Relaxed structures from a DFT study of the reaction H2Se(g) → SeH* + H* (dissociative adsorption) at neighbouring atoms of two dimers in one row (bare Ge and bare Ge) on clean Ge(001)-2×1

They can include metastable forms and reference structures, such as a clean host or a free molecule. Learned potentials proposed many of the starting structures, and made any amorphous part.

A slab (Ge112H34Se), relaxed in r2SCAN+rVV10 with the first 64 atoms held:
147
Lattice="16.001 0 0 0 16.001 0 0 0 27.5" pbc="T T F"
H 2 0.829 6
H 6 0.829 6
H 10.001 0.829 6
H 14.001 0.829 6
H 2 3.171 6
H 6 3.171 6
H 10.001 3.171 6
H 14.001 3.171 6
H 2 4.829 6
H 6 4.829 6
H 10.001 4.829 6
H 14.001 4.829 6
H 2 7.171 6
H 6 7.171 6
H 10.001 7.171 6
H 14.001 7.171 6
H 2 8.83 6
H 6 8.83 6
H 10.001 8.83 6
H 14.001 8.83 6
H 2 11.172 6
H 6 11.172 6
H 10.001 11.172 6
H 14.001 11.172 6
H 2 12.83 6
H 6 12.83 6
H 10.001 12.83 6
H 14.001 12.83 6
H 2 15.172 6
H 6 15.172 6
H 10.001 15.172 6
H 14.001 15.172 6
Ge 2 2 7
Ge 6 2 7
Ge 10.001 2 7
Ge 14.001 2 7
Ge 2 6 7
Ge 6 6 7
Ge 10.001 6 7
Ge 14.001 6 7
Ge 2 10.001 7
Ge 6 10.001 7
Ge 10.001 10.001 7
Ge 14.001 10.001 7
Ge 2 14.001 7
Ge 6 14.001 7
Ge 10.001 14.001 7
Ge 14.001 14.001 7
Ge 0 2 8.414
Ge 4 2 8.414
Ge 8.001 2 8.414
Ge 12.001 2 8.414
Ge 0 6 8.414
Ge 4 6 8.414
Ge 8.001 6 8.414
Ge 12.001 6 8.414
Ge 0 10.001 8.414
Ge 4 10.001 8.414
Ge 8.001 10.001 8.414
Ge 12.001 10.001 8.414
Ge 0 14.001 8.414
Ge 4 14.001 8.414
Ge 8.001 14.001 8.414
Ge 12.001 14.001 8.414
Ge 4.068 -0.001 9.827
Ge 7.987 0.002 9.825
Ge 12.057 0 9.826
Ge 15.988 0 9.825
Ge 4.018 4 9.827
Ge 7.942 4.002 9.826
Ge 12.012 4 9.825
Ge 15.937 4.001 9.824
Ge 4.066 8.001 9.825
Ge 7.978 7.996 9.817
Ge 12.057 8 9.822
Ge 15.989 8 9.822
Ge 4.019 12.001 9.825
Ge 7.938 12.003 9.822
Ge 12.011 12.001 9.822
Ge 15.939 12.002 9.821
Ge 2.035 0.001 11.144
Ge 1.969 3.999 11.143
Ge 2.033 8 11.144
Ge 10.016 7.993 11.132
Ge 1.97 12.001 11.139
Ge 9.967 12.006 11.142
Ge 9.972 4 11.153
Ge 10.026 15.998 11.151
Ge 14.029 0.002 11.327
Ge 5.976 4.001 11.334
Ge 13.969 4 11.33
Ge 6.032 8.004 11.335
Ge 14.03 7.997 11.32
Ge 5.975 12.002 11.332
Ge 13.972 12.005 11.321
Ge 6.035 15.996 11.338
Ge 2.004 2 12.536
Ge 10.003 2 12.54
Ge 2.005 6 12.532
Ge 10.008 6.005 12.538
Ge 2.002 10.003 12.53
Ge 9.992 9.989 12.499
Ge 2.006 13.998 12.531
Ge 10.016 14.004 12.535
Ge 6.01 1.999 12.795
Ge 14 2 12.79
Ge 6.011 6.002 12.797
Ge 14.003 6.003 12.79
Ge 6.016 10.006 12.799
Ge 14 9.998 12.767
Ge 6.021 13.995 12.805
Ge 13.997 14.003 12.786
Ge 11.884 9.881 14.036
Ge 3.92 1.873 14.129
Ge 11.917 1.874 14.135
Ge 0.087 2.128 14.126
Ge 8.096 2.128 14.14
Ge 0.089 5.867 14.125
Ge 8.102 5.875 14.138
Ge 3.919 6.13 14.128
Ge 11.923 6.137 14.139
Ge 3.914 9.875 14.127
Ge 0.079 10.121 14.113
Ge 8.111 10.153 14.131
Ge 0.085 13.877 14.115
Ge 8.116 13.854 14.145
Ge 3.916 14.13 14.13
Ge 11.903 14.128 14.106
Ge 0.989 0 14.913
Ge 3.017 4.001 14.915
Ge 11.017 4.004 14.929
Ge 0.987 7.997 14.909
Ge 8.999 8.015 14.905
Ge 3.012 12.002 14.932
Ge 9.004 15.995 14.911
Ge 11.135 11.99 15.065
Ge 3.377 0.002 15.74
Ge 0.625 3.998 15.74
Ge 8.627 4.002 15.75
Ge 3.375 8.003 15.738
Ge 11.391 8.049 15.694
Ge 0.602 11.998 15.717
Ge 11.389 15.991 15.73
Ge 8.653 11.994 15.786
H 13.741 11.726 16.828
H 12.246 10.288 17.296
Se 12.37 11.768 17.389

A slab (Ge112H34Se), relaxed in r2SCAN+rVV10 with the first 64 atoms held:
147
Lattice="16.001 0 0 0 16.001 0 0 0 27.5" pbc="T T F"
H 2 0.829 6
H 6 0.829 6
H 10.001 0.829 6
H 14.001 0.829 6
H 2 3.171 6
H 6 3.171 6
H 10.001 3.171 6
H 14.001 3.171 6
H 2 4.829 6
H 6 4.829 6
H 10.001 4.829 6
H 14.001 4.829 6
H 2 7.171 6
H 6 7.171 6
H 10.001 7.171 6
H 14.001 7.171 6
H 2 8.83 6
H 6 8.83 6
H 10.001 8.83 6
H 14.001 8.83 6
H 2 11.172 6
H 6 11.172 6
H 10.001 11.172 6
H 14.001 11.172 6
H 2 12.83 6
H 6 12.83 6
H 10.001 12.83 6
H 14.001 12.83 6
H 2 15.172 6
H 6 15.172 6
H 10.001 15.172 6
H 14.001 15.172 6
Ge 2 2 7
Ge 6 2 7
Ge 10.001 2 7
Ge 14.001 2 7
Ge 2 6 7
Ge 6 6 7
Ge 10.001 6 7
Ge 14.001 6 7
Ge 2 10.001 7
Ge 6 10.001 7
Ge 10.001 10.001 7
Ge 14.001 10.001 7
Ge 2 14.001 7
Ge 6 14.001 7
Ge 10.001 14.001 7
Ge 14.001 14.001 7
Ge 0 2 8.414
Ge 4 2 8.414
Ge 8.001 2 8.414
Ge 12.001 2 8.414
Ge 0 6 8.414
Ge 4 6 8.414
Ge 8.001 6 8.414
Ge 12.001 6 8.414
Ge 0 10.001 8.414
Ge 4 10.001 8.414
Ge 8.001 10.001 8.414
Ge 12.001 10.001 8.414
Ge 0 14.001 8.414
Ge 4 14.001 8.414
Ge 8.001 14.001 8.414
Ge 12.001 14.001 8.414
Ge 4.066 0 9.825
Ge 7.991 0.001 9.827
Ge 12.059 -0.001 9.828
Ge 15.987 0 9.827
Ge 4.017 4 9.825
Ge 7.943 4.002 9.827
Ge 12.014 4.001 9.826
Ge 15.937 4.001 9.825
Ge 4.061 8 9.823
Ge 7.975 7.994 9.814
Ge 12.058 8 9.822
Ge 15.989 7.999 9.821
Ge 4.014 12.001 9.824
Ge 7.938 12.004 9.821
Ge 12.012 12.001 9.822
Ge 15.939 12.003 9.821
Ge 2.035 0.001 11.145
Ge 1.97 4 11.143
Ge 2.032 8.001 11.144
Ge 10.013 7.989 11.126
Ge 1.968 12.001 11.142
Ge 9.967 12.009 11.14
Ge 9.974 4 11.156
Ge 10.03 15.992 11.158
Ge 6.035 -0.001 11.331
Ge 5.976 4 11.332
Ge 13.97 4 11.333
Ge 6.029 8 11.328
Ge 14.031 7.998 11.32
Ge 5.973 12.004 11.326
Ge 13.973 12.009 11.324
Ge 14.028 15.999 11.333
Ge 2.003 2.001 12.534
Ge 10.004 1.998 12.542
Ge 2.004 6 12.531
Ge 10.013 6.008 12.543
Ge 1.998 10.002 12.533
Ge 9.982 9.986 12.485
Ge 2.007 14 12.533
Ge 10.026 13.996 12.55
Ge 6.008 2 12.792
Ge 14.003 2 12.793
Ge 6.007 6.002 12.793
Ge 14.009 6.006 12.793
Ge 6.006 10.003 12.782
Ge 14.005 10.001 12.767
Ge 6.017 14 12.793
Ge 13.998 14.001 12.801
Ge 11.876 9.888 14.011
Ge 3.919 1.873 14.126
Ge 11.918 1.876 14.136
Ge 0.091 2.128 14.129
Ge 8.093 2.129 14.137
Ge 0.095 5.87 14.129
Ge 8.097 5.875 14.135
Ge 3.918 6.132 14.127
Ge 11.93 6.136 14.145
Ge 3.917 9.877 14.122
Ge 0.08 10.129 14.125
Ge 8.096 10.152 14.111
Ge 0.092 13.872 14.125
Ge 8.106 13.861 14.133
Ge 3.923 14.132 14.126
Ge 11.909 14.118 14.139
Ge 3.02 4.002 14.915
Ge 11.017 4.005 14.934
Ge 0.99 8.003 14.91
Ge 8.979 8.02 14.9
Ge 3.021 12.005 14.919
Ge 0.992 15.999 14.915
Ge 8.998 15.997 14.911
Ge 11.111 11.975 15.082
Ge 3.382 0.001 15.737
Ge 0.63 3.999 15.742
Ge 8.625 4.003 15.747
Ge 3.379 8.006 15.734
Ge 11.374 8.067 15.668
Ge 0.626 12.002 15.736
Ge 11.38 15.999 15.738
Ge 8.63 11.993 15.757
H 11.962 9.993 17.134
Se 12.216 11.464 17.414
H 10.963 11.563 18.182

A slab (Ge112H36Se), relaxed in r2SCAN+rVV10 with the first 64 atoms held:
149
Lattice="16.001 0 0 0 16.001 0 0 0 27.5" pbc="T T F"
H 2 0.829 6
H 6 0.829 6
H 10.001 0.829 6
H 14.001 0.829 6
H 2 3.171 6
H 6 3.171 6
H 10.001 3.171 6
H 14.001 3.171 6
H 2 4.829 6
H 6 4.829 6
H 10.001 4.829 6
H 14.001 4.829 6
H 2 7.171 6
H 6 7.171 6
H 10.001 7.171 6
H 14.001 7.171 6
H 2 8.83 6
H 6 8.83 6
H 10.001 8.83 6
H 14.001 8.83 6
H 2 11.172 6
H 6 11.172 6
H 10.001 11.172 6
H 14.001 11.172 6
H 2 12.83 6
H 6 12.83 6
H 10.001 12.83 6
H 14.001 12.83 6
H 2 15.172 6
H 6 15.172 6
H 10.001 15.172 6
H 14.001 15.172 6
Ge 2 2 7
Ge 6 2 7
Ge 10.001 2 7
Ge 14.001 2 7
Ge 2 6 7
Ge 6 6 7
Ge 10.001 6 7
Ge 14.001 6 7
Ge 2 10.001 7
Ge 6 10.001 7
Ge 10.001 10.001 7
Ge 14.001 10.001 7
Ge 2 14.001 7
Ge 6 14.001 7
Ge 10.001 14.001 7
Ge 14.001 14.001 7
Ge 0 2 8.414
Ge 4 2 8.414
Ge 8.001 2 8.414
Ge 12.001 2 8.414
Ge 0 6 8.414
Ge 4 6 8.414
Ge 8.001 6 8.414
Ge 12.001 6 8.414
Ge 0 10.001 8.414
Ge 4 10.001 8.414
Ge 8.001 10.001 8.414
Ge 12.001 10.001 8.414
Ge 0 14.001 8.414
Ge 4 14.001 8.414
Ge 8.001 14.001 8.414
Ge 12.001 14.001 8.414
Ge 4.058 0.001 9.821
Ge 7.986 0.004 9.822
Ge 12.058 0.001 9.826
Ge 15.981 0 9.828
Ge 4.017 3.999 9.826
Ge 7.943 3.999 9.825
Ge 12.016 3.995 9.821
Ge 15.943 3.999 9.822
Ge 4.06 8 9.823
Ge 7.98 7.999 9.819
Ge 12.05 8.001 9.823
Ge 15.985 8.001 9.828
Ge 4.014 12.001 9.825
Ge 7.953 12 9.823
Ge 12.021 12.002 9.819
Ge 15.94 12.002 9.824
Ge 2.028 0 11.144
Ge 10.025 -0.001 11.149
Ge 1.971 4.001 11.147
Ge 9.978 4 11.145
Ge 2.032 8.003 11.149
Ge 10.016 8.005 11.141
Ge 1.969 12.001 11.148
Ge 9.986 11.997 11.142
Ge 6.027 0.006 11.322
Ge 5.975 4.004 11.331
Ge 13.974 3.994 11.322
Ge 6.026 7.995 11.326
Ge 14.018 8.006 11.325
Ge 5.981 11.997 11.319
Ge 13.975 12.007 11.33
Ge 14.022 15.994 11.338
Ge 1.998 1.999 12.533
Ge 9.996 2.001 12.546
Ge 2.004 6.001 12.538
Ge 9.975 5.998 12.508
Ge 2.004 10.002 12.543
Ge 10.008 10 12.509
Ge 1.999 14.003 12.536
Ge 10.037 14.002 12.514
Ge 5.994 2.001 12.79
Ge 14.003 2 12.793
Ge 6.008 5.998 12.797
Ge 14.017 5.997 12.772
Ge 5.992 10.003 12.78
Ge 14.003 10.003 12.787
Ge 5.985 14.002 12.772
Ge 13.983 14 12.809
Ge 3.91 1.874 14.128
Ge 11.918 1.855 14.142
Ge 0.089 2.128 14.132
Ge 8.074 2.145 14.144
Ge 0.089 5.873 14.133
Ge 8.117 5.887 14.093
Ge 11.908 6.026 14.069
Ge 3.921 6.136 14.134
Ge 3.919 9.868 14.141
Ge 8.113 10.014 14.051
Ge 11.886 10 14.074
Ge 0.084 10.129 14.133
Ge 0.082 13.868 14.129
Ge 8.097 13.978 14.064
Ge 3.911 14.132 14.132
Ge 11.876 14.089 14.124
Ge 9.039 0.05 14.94
Ge 3.017 4.007 14.914
Ge 10.963 3.952 14.937
Ge 0.991 8.002 14.917
Ge 3.015 11.999 14.919
Ge 0.986 15.996 14.917
Ge 8.69 7.967 15.271
Ge 11.201 8.007 15.335
Ge 8.791 11.994 15.331
Ge 11.285 12.024 15.317
Ge 3.379 0.005 15.746
Ge 0.627 4 15.744
Ge 8.577 4.03 15.737
Ge 0.623 12.001 15.745
Ge 11.421 15.973 15.74
Ge 3.383 7.999 15.759
H 11.736 7.981 16.776
H 8.223 12.01 16.76
H 11.777 11.99 16.774
Se 7.714 8.06 17.439
H 7.815 6.602 17.599

A slab (Ge112H34Se), relaxed in r2SCAN+rVV10 with the first 64 atoms held:
147
Lattice="16.001 0 0 0 16.001 0 0 0 27.5" pbc="T T F"
H 2 0.829 6
H 6 0.829 6
H 10.001 0.829 6
H 14.001 0.829 6
H 2 3.171 6
H 6 3.171 6
H 10.001 3.171 6
H 14.001 3.171 6
H 2 4.829 6
H 6 4.829 6
H 10.001 4.829 6
H 14.001 4.829 6
H 2 7.171 6
H 6 7.171 6
H 10.001 7.171 6
H 14.001 7.171 6
H 2 8.83 6
H 6 8.83 6
H 10.001 8.83 6
H 14.001 8.83 6
H 2 11.172 6
H 6 11.172 6
H 10.001 11.172 6
H 14.001 11.172 6
H 2 12.83 6
H 6 12.83 6
H 10.001 12.83 6
H 14.001 12.83 6
H 2 15.172 6
H 6 15.172 6
H 10.001 15.172 6
H 14.001 15.172 6
Ge 2 2 7
Ge 6 2 7
Ge 10.001 2 7
Ge 14.001 2 7
Ge 2 6 7
Ge 6 6 7
Ge 10.001 6 7
Ge 14.001 6 7
Ge 2 10.001 7
Ge 6 10.001 7
Ge 10.001 10.001 7
Ge 14.001 10.001 7
Ge 2 14.001 7
Ge 6 14.001 7
Ge 10.001 14.001 7
Ge 14.001 14.001 7
Ge 0 2 8.414
Ge 4 2 8.414
Ge 8.001 2 8.414
Ge 12.001 2 8.414
Ge 0 6 8.414
Ge 4 6 8.414
Ge 8.001 6 8.414
Ge 12.001 6 8.414
Ge 0 10.001 8.414
Ge 4 10.001 8.414
Ge 8.001 10.001 8.414
Ge 12.001 10.001 8.414
Ge 0 14.001 8.414
Ge 4 14.001 8.414
Ge 8.001 14.001 8.414
Ge 12.001 14.001 8.414
Ge 4.054 0.003 9.818
Ge 7.981 -0.001 9.822
Ge 12.062 0 9.822
Ge 15.987 0.002 9.821
Ge 4.013 4.001 9.828
Ge 7.941 4 9.829
Ge 12.014 3.995 9.824
Ge 15.937 4.001 9.826
Ge 4.063 7.999 9.821
Ge 7.99 8.004 9.833
Ge 12.063 8.002 9.825
Ge 15.992 8 9.825
Ge 4.011 12 9.824
Ge 7.942 12 9.822
Ge 12.023 12.002 9.819
Ge 15.941 12 9.823
Ge 2.028 0.002 11.144
Ge 10.028 0.007 11.141
Ge 1.966 4.004 11.148
Ge 2.036 7.997 11.147
Ge 1.969 11.995 11.149
Ge 9.982 11.984 11.134
Ge 9.976 4.004 11.15
Ge 10.041 7.988 11.159
Ge 6.018 0.015 11.318
Ge 14.031 0.011 11.324
Ge 5.97 4.013 11.334
Ge 13.967 4.006 11.33
Ge 6.023 7.988 11.328
Ge 14.033 7.99 11.324
Ge 5.972 11.993 11.324
Ge 13.973 11.996 11.328
Ge 1.995 2.001 12.535
Ge 10 1.994 12.541
Ge 2 6.002 12.545
Ge 9.976 5.988 12.542
Ge 1.997 9.995 12.542
Ge 9.978 10.008 12.535
Ge 1.995 14.001 12.528
Ge 9.995 13.99 12.503
Ge 5.987 2.008 12.789
Ge 13.997 2.006 12.79
Ge 6.012 6.002 12.813
Ge 13.979 6 12.8
Ge 5.974 9.992 12.78
Ge 13.999 9.989 12.782
Ge 5.956 14.009 12.759
Ge 14.014 14.009 12.773
Ge 3.904 1.879 14.131
Ge 11.909 1.897 14.134
Ge 0.08 2.137 14.131
Ge 8.068 2.175 14.131
Ge 0.075 5.875 14.126
Ge 8.115 5.93 14.116
Ge 3.918 6.138 14.14
Ge 11.89 6.153 14.138
Ge 11.913 9.8 14.118
Ge 3.908 9.86 14.144
Ge 8.076 9.947 14.072
Ge 0.078 10.12 14.128
Ge 0.088 13.876 14.125
Ge 8.054 14.007 14.058
Ge 3.896 14.133 14.133
Ge 11.919 14.164 14.091
Ge 0.98 0.008 14.916
Ge 9.007 0.077 14.935
Ge 3.01 4.012 14.919
Ge 10.985 4.026 14.906
Ge 0.983 7.996 14.922
Ge 3.008 11.994 14.913
Ge 11.201 11.984 14.885
Ge 8.797 7.965 15.33
Ge 8.729 11.987 15.265
Ge 3.372 0.007 15.746
Ge 11.401 0.009 15.74
Ge 0.617 4.008 15.743
Ge 8.605 4.047 15.72
Ge 0.614 11.999 15.736
Ge 3.378 7.995 15.77
Ge 11.347 7.991 15.794
H 8.395 12.031 16.764
Se 7.534 8.119 17.361
H 7.886 6.75 17.763

A slab (Ge112H34Se), relaxed in r2SCAN+rVV10 with the first 64 atoms held:
147
Lattice="16.001 0 0 0 16.001 0 0 0 27.5" pbc="T T F"
H 2 0.829 6
H 6 0.829 6
H 10.001 0.829 6
H 14.001 0.829 6
H 2 3.171 6
H 6 3.171 6
H 10.001 3.171 6
H 14.001 3.171 6
H 2 4.829 6
H 6 4.829 6
H 10.001 4.829 6
H 14.001 4.829 6
H 2 7.171 6
H 6 7.171 6
H 10.001 7.171 6
H 14.001 7.171 6
H 2 8.83 6
H 6 8.83 6
H 10.001 8.83 6
H 14.001 8.83 6
H 2 11.172 6
H 6 11.172 6
H 10.001 11.172 6
H 14.001 11.172 6
H 2 12.83 6
H 6 12.83 6
H 10.001 12.83 6
H 14.001 12.83 6
H 2 15.172 6
H 6 15.172 6
H 10.001 15.172 6
H 14.001 15.172 6
Ge 2 2 7
Ge 6 2 7
Ge 10.001 2 7
Ge 14.001 2 7
Ge 2 6 7
Ge 6 6 7
Ge 10.001 6 7
Ge 14.001 6 7
Ge 2 10.001 7
Ge 6 10.001 7
Ge 10.001 10.001 7
Ge 14.001 10.001 7
Ge 2 14.001 7
Ge 6 14.001 7
Ge 10.001 14.001 7
Ge 14.001 14.001 7
Ge 0 2 8.414
Ge 4 2 8.414
Ge 8.001 2 8.414
Ge 12.001 2 8.414
Ge 0 6 8.414
Ge 4 6 8.414
Ge 8.001 6 8.414
Ge 12.001 6 8.414
Ge 0 10.001 8.414
Ge 4 10.001 8.414
Ge 8.001 10.001 8.414
Ge 12.001 10.001 8.414
Ge 0 14.001 8.414
Ge 4 14.001 8.414
Ge 8.001 14.001 8.414
Ge 12.001 14.001 8.414
Ge 4.055 0.003 9.818
Ge 7.981 -0.001 9.822
Ge 12.062 0 9.822
Ge 15.987 0.002 9.821
Ge 4.014 4.001 9.828
Ge 7.941 4 9.829
Ge 12.013 3.995 9.825
Ge 15.936 4.001 9.825
Ge 4.063 7.999 9.821
Ge 7.991 8.004 9.832
Ge 12.062 8.002 9.825
Ge 15.991 8 9.826
Ge 4.012 12 9.824
Ge 7.942 12 9.822
Ge 12.023 12.002 9.819
Ge 15.94 12 9.823
Ge 2.028 0.003 11.143
Ge 10.028 0.007 11.141
Ge 1.966 4.005 11.147
Ge 2.036 7.998 11.146
Ge 1.969 11.996 11.148
Ge 9.982 11.981 11.134
Ge 9.975 4.005 11.152
Ge 10.04 7.987 11.16
Ge 6.018 0.015 11.318
Ge 14.031 0.011 11.324
Ge 5.971 4.014 11.334
Ge 13.967 4.007 11.33
Ge 6.023 7.988 11.327
Ge 14.032 7.99 11.325
Ge 5.973 11.993 11.323
Ge 13.973 11.995 11.328
Ge 1.996 2.001 12.534
Ge 10.002 1.994 12.542
Ge 2 6.002 12.544
Ge 9.977 5.988 12.545
Ge 1.998 9.997 12.54
Ge 9.979 10.007 12.537
Ge 1.996 14.002 12.528
Ge 9.997 13.988 12.501
Ge 5.988 2.009 12.788
Ge 13.997 2.007 12.79
Ge 6.014 6.003 12.813
Ge 13.977 5.999 12.8
Ge 5.976 9.992 12.779
Ge 13.998 9.989 12.783
Ge 5.957 14.009 12.758
Ge 14.014 14.008 12.773
Ge 3.905 1.88 14.129
Ge 11.91 1.897 14.136
Ge 0.081 2.136 14.129
Ge 8.069 2.177 14.133
Ge 0.073 5.873 14.126
Ge 8.116 5.933 14.119
Ge 3.92 6.14 14.138
Ge 11.889 6.155 14.14
Ge 11.914 9.797 14.121
Ge 3.909 9.861 14.142
Ge 8.076 9.947 14.072
Ge 0.079 10.119 14.125
Ge 0.087 13.875 14.124
Ge 8.057 14.008 14.056
Ge 3.897 14.134 14.132
Ge 11.918 14.162 14.09
Ge 0.981 0.007 14.913
Ge 9.007 0.078 14.934
Ge 3.01 4.014 14.917
Ge 10.988 4.027 14.908
Ge 0.984 7.994 14.92
Ge 3.009 11.995 14.91
Ge 11.201 11.982 14.885
Ge 8.801 7.968 15.333
Ge 8.729 11.987 15.265
Ge 3.372 0.008 15.745
Ge 11.402 0.008 15.739
Ge 0.618 4.006 15.741
Ge 8.606 4.049 15.722
Ge 0.615 11.997 15.733
Ge 3.378 7.997 15.767
Ge 11.351 7.991 15.801
H 8.394 12.032 16.763
Se 7.546 8.132 17.367
H 7.941 6.787 17.806
